First-principles data

PW91 gives an atomically thin sheet of Ge2P2Te (-2.4% biaxial strain in its plane) a work function of 4.98 eV.
DFT-PBEsol gives an atomically thin sheet of WNbTe4 (+2% biaxial strain in its plane) a work function of 4.88 eV.
DFT-PBEsol predicts that an atomically thin sheet of LaBr2 (+2% biaxial strain in its plane) has a work function of 3.99 eV.
DFT (LDA) gives an atomically thin sheet of NbTe2 (on the lattice of MoTe2) a work function of 5.11 eV.